r2SCAN gives Hf6O in P-31c (+2% biaxial strain in the (0001) plane) a strain normal to the (0001) plane of -1.123 %.

PBEsol gives Sn4ZnCdO10 in Amm2, no. 38 a mean electron mass of 0.20 electron masses.